Calculated properties

formula; space group; case; functional; remark; result
clean α-Al2O3(1-102) surface; -; etch step CH3F(g) → CH3 (on 1 O) + F (on 1 Al) (CH3F breaking its C-F bond), 1.22 nm² cell; r2SCAN+rVV10; -; "zero-point energy term ΔZPE in the reaction barrier from the adsorbed state -0.06 eV; ZPE correction to E_TS (referenced to the separated reactants) 0.00 eV; ZPE correction to E_ads (before reaction) 0.06 eV; zero-point energy difference, product minus isolated reactants 0.04 eV"
entrance-channel complex of the gas-phase abstraction reaction Sb(N(CH3)2)3 + O -> Sb(CH3NCH2)(N(CH3)2)2 + OH; -; triplet; PW6B95-D3(BJ)//ωB97X-D3(BJ); not checked against measurements; H − H(separated reactants) at 298 K -162.2 kJ/mol
In-Zn-O in the amorphous phase (In:Zn at. ratio 1:3); -; "In atom (bonded to 6 O; 3.81 Å from the defect) at an O vacancy (charge 0; the missing O was bonded to 1 In and 3 Zn; nearest metals Zn at 1.6 Å, Zn at 1.8 Å, Zn at 1.8 Å, In at 2.6 Å and Zn at 3.1 Å)"; r2SCAN; "not checked against measurements; a learned potential made the glass; with the core hole its sign may differ"; "initial-state In 1s core-level shift (CLS) from the mean In binding energy in the defect-free film -0.04 eV; initial-state contribution to the In 1s binding energy shift, referenced to the same atom with no defect present -0.05 eV"
monolayer WS2 capped with amorphous HfO2; -; "O atom (bonded to 3 Hf at 2.00 to 2.30 Å; 3.5 Å from the defect's centre; 6.7 Å into the amorphous HfO2 from the interface) at an O vacancy (charge +2; 6.2 Å into the amorphous HfO2 from the interface) in a stack"; HSE06 ΔSCF on HSE06+D3(BJ) geometries; "atoms' shifts narrowly missed their lab check; one small model of the interface; includes a wider rearrangement of the stack"; O 1s core-level shift relative to the same atom in the defect-free structure 0.96 eV
EtOH adsorbed on fluorinated rutile GeO2(110), with 5.6 terminal F and 5.6 bridging F per nm²; -; coverage 0.93 per nm², intact; r2SCAN+rVV10; the gap nearly closes, so it's sensitive to the cell and method; shortest O-H···F hydrogen bond length, from adsorbate H to acceptor F 2.12 Å
HfB2; P6/mmm; vacancy-mediated zinc diffusion, on Hf's site, paired with a vacancy of Hf; r2SCAN; "this method missed its lab check; may not be converged with the cell's size; an upper bound"; Q at fixed vacancy concentration 5.10 eV
abstraction MoI4(g) + CH3(g) → MoI3(g) + CH3I(g); -; -; ωB97X-D3(BJ); -; "length of the reacting Mo–I bond in the first reactant 2.53 Å; MBO of the reacting Mo–I bond in reactant 1 1.28; Hirshfeld atomic charge on molybdenum in reactant 1 0.34 e"
wurtzite zinc(II) oxide; P63mc, no. 186; substitutional technetium on the zinc site, net spin 3 μB at charge +2 and 4 μB at charge +1, in a metastable form at charge +2; HISS + one-dimensional multiphonon theory with HSE06 coupling; "the carrier changes its orbital on the way; near or past the s-wave limit, so it only shows fast capture; such values missed their lab check badly, and real capture can be far faster"; direct multiphonon electron capture cross-section at 300 K, charge state +2 2.9e-13 cm²
H3PO4-promoted Si–N hydrolysis of the silicon nitride model cluster Si(NH2)3-N(SiH3)2 in water; -; 3 further explicit waters, etchant at 1 mol/L, associative path; ωB97M-V/SMD//B3LYP-D4; "this method missed its lab check; the change with temperature is unreliable; probably overstates the barrier, as another protonated group would leave first; another of the molecules may react from a side branch more easily; ωB97M-V's Si-N barriers are far below those from measured etch rates"; "Gibbs free energy barrier at 80 °C (largest rise from the reactants or any preceding minimum) 62.9 kJ/mol; lg(k/s⁻¹) per bond from Eyring theory at 80 °C and c(etchant) = 1 mol/L 3.6; Gibbs free energy barrier at 160 °C (largest rise from the reactants or any preceding minimum) 63.7 kJ/mol; lg(k/s⁻¹) per bond from Eyring theory at 160 °C and c(etchant) = 1 mol/L 5.3"
GaN; -; complex formed by a germanium-for-gallium substitution and a lithium-for-gallium substitution (Ge_Ga–Li_Ga), charge +1, spin 1, about C1 symmetry, nucleus: Ga with 4 N at 1.93 to 1.95 Å, 1.95 Å from the atom with the most spin; DD-PBE0 on HSE06 geometries; the isotropic part lacks core polarization; "isotropic hyperfine parameter a(⁶⁹Ga) -48.2 MHz; b(⁶⁹Ga) (axial hf term, A∥ = a + 2b) -0.76 MHz"
cubic BN (F-43m) with a 6.25% Sn fraction on the B sublattice (5.3×10²¹ cm⁻³); -; periodic array of neutral dopants, at the undoped r2SCAN lattice, no spin-orbit coupling; LAK on r2SCAN geometries; the same calculation in HSE06 missed its lab check; "optical (conductivity) effective mass of electrons 0.588 m_0; unscreened plasma energy ħω_p 3.53 eV"
a single Al adatom at a B step (with a triangular microfacet), with Ta in every second site of its edge, of Al(111); -; -; RPBE; the added element's arrangement is assumed; adatom energy at the step bottom relative to the terrace -1.069 eV
(0001)-oriented beta-Si3N4 with surface concentrations of 6.0 NH2/nm2 and 6.0 NH/nm2; -; reaction N-H* + Ti(OEt)4 → N-Ti(OEt)3* + EtOH (first ligand exchange), 1.50 nm² cell; r2SCAN+rVV10; -; "E_HOMO (slab, vs. vacuum, after reaction, any gas product removed) -4.05 eV; post-reaction slab LUMO (vs. vacuum, any volatile product removed) -1.30 eV; difference in surface-normal dipole per cell, reacted surface without any gaseous product minus the step's starting surface (positive towards the vacuum) 0.16 e Å"
Zr(NMe2)4 adsorbed on bare α-quartz SiO2(0001), closed by siloxane bridges; -; coverage 0.70 per nm², intact; r2SCAN+rVV10; -; "nearest nonbonded approach of adsorbate H to surface Si 2.89 Å; largest change in zirconium-nitrogen bond length on adsorption 0.019 Å"
one O2 molecule on free-standing nanoporous graphene (one C6 ring removed, 6 edge atoms each passivated by one H); -; at the transition state for passing through; HSE06-D3(BJ) on r2SCAN+rVV10 geometries; -; net spin magnetic moment μ_s 1.99 μ_B
MoCl4 on Mo(321) with 12.6 preadsorbed NH per nm²; -; 1.11 nm² cell; rev-vdW-DF2; it may split as it lands; "net charge of the adsorbed species by Bader analysis -1.27 e; ΔΦ_ads 1.13 eV; highest unscaled harmonic adsorbate frequency ω_max 353 1/cm"
third intermediate in the aqueous cleavage of the Ti-N bond of Ti(OH)3-NHTi(OH)3 (a cluster model of the oxidised surface of a nitride of Ti) by HO2⁻ (keeping its O-O bond); -; "3 further explicit waters, etchant at 1 mol/L, a path on which the metal first binds the new group; at this point: with the bond whole and a new group other than water on the metal"; B3LYP-D4/C-PCM; -; distance between the central Ti and the leaving N 2.161 Å
lattice diffusion of P in Rh; -; -; PBEsol; the same calculation in r2SCAN missed its lab check; "excess energy of P on a substitutional site over the most favorable P configuration there 0.00 eV; energy of the P–vacancy pair on the Rh lattice sites above the P ground-state configuration there 1.72 eV; E(P interstitial or interstitialcy) − E(most stable P state there) 1.43 eV"
clean Pt(111) surface; -; "C atom (in C6H14NSi; bonded to 3 H and C; one of 4 alike) of reacted SiH3(NiPr2) (split into C6H14NSi (on Pt) and 3 × H (on Pt)), coverage 0.94 per nm²"; r2SCAN+rVV10; other products may be lower; "shortest C-H bond distance 1.09 Å; largest bond length d(C–H) 1.10 Å; interatomic distance between bonded C atoms 1.53 Å; perpendicular height above the outermost heavy atom of the adsorbate-free substrate 4.0 Å"
substitutional magnesium on an zirconium site in a-Cu50Zr50; -; mean over sites; RPBE on r2SCAN geometries; "not checked against measurements; a learned potential made the glass; only 1 site gave a value; sites were chosen for an easy hop of the host's atom"; "binding energy of the solute–V_Zr pair at neighbouring sites (positive = bound) -0.01 eV; energy barrier for hopping into an adjacent Zr vacancy 0.35 eV"
reaction Al(CH3CH(CH2)CH3)3I* + ZrI3* → Al(CH3CH(CH2)CH3)2I* + Zr(CH3CH(CH2)CH3)I3* on Al-terminated D023-ZrAl3(110); -; -; RPBE//rev-vdW-DF2; an adsorbate has partly split; ΔE‡ from the separately adsorbed reactants 1.69 eV
amorphous In-Ga-Zn-O (In:Ga:Zn = 4:1:1); -; "O atom (bonded to 2 In and 1 Ga; to 3 In and 1 Ga without the defect; 3.32 Å from the defect) at interstitial H (charge -1; as a hydroxyl; nearest metals Ga at 2.5 Å, Ga at 2.5 Å, In at 2.6 Å, In at 2.7 Å and In at 2.8 Å)"; HSE06 on r2SCAN geometries; "such values missed their lab check; a learned potential made the glass; the structure isn't a minimum in HSE06; metals trap two of the electrons, and in HSE06 such forms are almost never as stable as charge +1"; ¹⁷O quadrupole coupling constant (C_Q) 4.26 MHz
tetragonal SrTiO3; I4/mcm; Cr on Ti's site, charge +1, spin 1/2, about C1 symmetry, nucleus: O with 1 Cr at 1.75 Å, 1 Ti at 2.28 Å and 3 Sr at 2.63 to 2.82 Å, 1.75 Å from the atom with the most spin; PBEsol on HSE06 geometries; some of the distortion may be the host's own; "a_iso(¹⁷O) 2.46 MHz; A_dip(¹⁷O) (A∥ = A_iso + 2A_dip) -2.89 MHz; eQV_zz/h at the ¹⁷O nucleus -2.14 MHz; Voronoi spin population of the atom -0.051 electrons"
RhSi; Pnma; migration of the niobium interstitial, axes b < a < c; r2SCAN; -; "Q_B(Nb, TS) from Bader charge analysis 1.00 e; m_Nb at the TS 0 μ_B; transition-state relaxation volume 26.9 Å3; nearest niobium-silicon distance at the transition state 2.35 Å; nearest niobium-rhodium distance at the transition state 2.42 Å"